| compound | theory | remark | common logarithm of the desorption rate coefficient k_des in s⁻¹ at 200 °C | common logarithm of the desorption rate coefficient k_des in s⁻¹ at 300 °C | common logarithm of the desorption rate coefficient k_des in s⁻¹ at 400 °C |
|---|---|---|---|---|---|
| AlI/Mo(321) | detailed balance with unit sticking on RPBE//rev-vdW-DF2 | the same calculation in rev-vdW-DF2 missed its lab check on binding energies | -19.3 | -13.1 | -8.8 |
| MoF6 adsorbed on Mo/Si-terminated tetragonal MoSi2(110) | detailed balance with unit sticking on rev-vdW-DF2 | this method missed its lab check on binding energies | -4.7 | -1.2 | 1.2 |
| CH3CH2OH adsorbed on Ru(0001) | detailed balance with unit sticking on r²SCAN+rVV10//rev-vdW-DF2 | the same calculation in rev-vdW-DF2 missed its lab check on binding energies | 6.0 | 7.8 | 9.0 |